Simulation summary

Crystal & Space group & Functional & Result \\
\hline
Ni$_{3}$SiZr$_{2}$ & P6$_{3}$/mmc & DFT-r2SCAN & mean atoms-in-molecules (AIM) charge on Zr 1.45 e; mean atoms-in-molecules (AIM) charge on Ni -0.77 e; mean atoms-in-molecules (AIM) charge on Si -0.58 e \\
MoPd4Pt & P2/m & DFT-r2SCAN & mean atoms-in-molecules (AIM) charge on Mo 0.98 e; mean atoms-in-molecules (AIM) charge on Pd -0.12 e; mean atoms-in-molecules (AIM) charge on Pt -0.52 e \\
Cl$_{6}$Ge$_{2}$Zn & C2/c & r2SCAN+rVV10 & mean atoms-in-molecules (AIM) charge on Zn 1.19 e; mean atoms-in-molecules (AIM) charge on Ge 1.17 e; mean atoms-in-molecules (AIM) charge on Cl -0.59 e \\
CuI$_{4}$Ni & C2 & r2SCAN+U+rVV10 & mean atoms-in-molecules (AIM) charge on Cu 0.40 e; mean atoms-in-molecules (AIM) charge on Ni 0.71 e; mean atoms-in-molecules (AIM) charge on I -0.28 e \\
Ba$_{3}$CuPd & P2$_{1}$/m & DFT-r2SCAN & mean atoms-in-molecules (AIM) charge on Ba 0.90 e; mean atoms-in-molecules (AIM) charge on Pd -1.77 e; mean atoms-in-molecules (AIM) charge on Cu -0.94 e \\
Nb2Ir2SnGe & Pm & DFT-r2SCAN & mean atoms-in-molecules (AIM) charge on Nb 1.45 e; mean atoms-in-molecules (AIM) charge on Ir -1.65 e; mean atoms-in-molecules (AIM) charge on Sn 0.35 e; mean atoms-in-molecules (AIM) charge on Ge 0.05 e \\
BCl$_{14}$Zr$_{6}$ & Cmce & DFT-r2SCAN & mean atoms-in-molecules (AIM) charge on Zr 1.98 e; mean atoms-in-molecules (AIM) charge on B -2.30 e; mean atoms-in-molecules (AIM) charge on Cl -0.68 e \\
FeRu$_{5}$Zr$_{6}$ & Immm & DFT-r2SCAN & mean atoms-in-molecules (AIM) charge on Zr 1.50 e; mean atoms-in-molecules (AIM) charge on Fe -0.97 e; mean atoms-in-molecules (AIM) charge on Ru -1.61 e \\